| formula | space group | system | theory | DOS within ~0.2 eV of EF [states/eV per atom] |
|---|---|---|---|---|
| rhombohedral PtIr | R-3m | (11-20) slab, 8.2 Å film | PBEsol | 1.423 |
| orthorhombic RuRhCoAl3 | Amm2 | (010) slab, 4.1 Å film | r2SCAN | 0.876 |